| formula | symmetry | method | E$_{form}$ [eV per atom] | lab value |
|---|---|---|---|---|
| GeSbTe3 | R-3 | HSE06 | -0.1 | - |
| LiAgV$_{2}$Te$_{3}$ | P6$_{3}$mc | r2SCAN | -0.6 | - |
| Li$_{4}$ZnGa$_{2}$ | R3m | r2SCAN | -0.3 | - |
| MnSi$_{3}$P$_{5}$ | P1 | r2SCAN | -0.2 | - |
| LuPd$_{2}$Au$_{2}$ | Cmmm | r2SCAN | -0.7 | - |
| La2AlI3 | P-3m1 | PBEsol | -1.2 | - |
| LuYO$_{2}$(O$_{2}$) | Cm | r2SCAN | -3.2 | - |
| ScHf$_{3}$N$_{4}$ | Pm$\bar{3}$m | r2SCAN | -2.0 | - |
| Li3B3Te2O12 | Ia-3d | r2SCAN | -1.9 | - |
| tricobalt phosphide | P4/nmm | r2SCAN | -0.3 | - |
| Cu$_{2}$CdGeTe$_{2}$S$_{2}$ | C2 | r2SCAN | -0.3 | - |
| scandium oxide | C2/m | r²SCAN0 | -3.9 | Sc2O3 (Ia-3): formation enthalpy = -1909.9 kJ/mol (298 K) |
| neodymium niobate | I4$_{1}$/amd | r²SCANh | -3.3 | - |
| HgGa$_{2}$SiAs$_{4}$ | I$\bar{4}$2m | HSE06 | -0.3 | - |
| Sc$_{7}$B$_{8}$O$_{3}$ | P$\bar{6}$m2 | r2SCAN | -1.7 | - |
| Gd$_{2}$CuTiO$_{6}$ | P$\bar{1}$ | r²SCAN+U | -3.1 | - |
| K$_{2}$Ba$_{2}$FeNb$_{3}$O$_{12}$ | R3m | r²SCAN+U | -2.9 | - |
| K2Zn3Sn2Sb6 | I-43m | r2SCAN | -0.2 | - |
| Cs2AgVSe4 | Ibam | r²SCAN+rVV10 | -1.0 | - |
| Al$_{4}$GeSiTe$_{2}$ | Cm | r²SCAN+rVV10 | -0.2 | - |
| CaZrSiF$_{2}$ | P3m1 | r2SCAN | -2.3 | - |
| Cu3Hg | P63/mmc | r2SCAN | 0.1 | - |
| CsCuZnTiSe$_{4}$ | Pc | HSEsol | -1.1 | - |
| Cu2HfTe3 | C2/m | r²SCAN+rVV10 | -0.4 | - |
| SnSb$_{5}$Te$_{4}$ | I4/mmm | r²SCAN+rVV10 | 0.0 | - |
| NaLi$_{2}$P | Fm$\bar{3}$m | r²SCAN+rVV10 | -0.7 | - |
| ordered CuIn$_{1.5}$Ga$_{0.5}$ | P$\bar{4}$m2 | r2SCAN | -0.1 | - |
| Mn3ScO6 | Ibca | r2SCAN | -2.5 | - |
| Cu$_{4}$ZnTa$_{3}$O$_{12}$ | R3 | r²SCAN+U | -2.1 | - |
| NH4In4I5 | Cmm2 | r²SCAN+rVV10 | -0.5 | - |
| TiW$_{2}$Tc | Pmma | r2SCAN | -0.3 | - |
| Cd2SbAs | P212121 | r²SCAN+rVV10 | -0.1 | - |